First-principles data

| formula | system | theory | remark | result |
|---|---|---|---|---|
| amorphous In-Ga-Zn oxide (In:Ga:Zn = 2:1:3) | O atom (neighbours Zn at 1.90 Å (which has 4 O), In at 2.08 Å (5 O), In at 2.15 Å (6 O), In at 2.28 Å (6 O)), defect-free, quenched sample 3, 1 eV broadening, energy scale calibrated to ZnO's measured peak | LAK with a full core hole on r2SCAN geometries | not checked against measurements; a learned potential made the glass | O K-edge XANES peak height (absolute cross section, peak 1 of 5) 0.94 Mb; X-ray absorption cross-section σ at the 2nd of 5 O K-edge peaks 0.83 Mb; maximum cross-section of the 3rd of 5 peaks in the O K-edge absorption spectrum 0.60 Mb; O K-edge XAS intensity at the top of peak 4 of 5 (as a cross section) 0.45 Mb; O K-edge XAS intensity at the top of peak 5 of 5 (as a cross section) 0.46 Mb |
| monoclinic HfO2 | La–Nb defect pair (La_Hf–Nb_Hf), charge +2, spin 1, about C1 symmetry, nucleus: Nb with 7 O at 1.87 to 2.27 Å, part of the defect, 7.77 Å from the atom with the most spin | PBEsol on HSE06 geometries | not checked against measurements; the sign means little, as η is near 1 | C_Q(⁹³Nb) 73.6 MHz |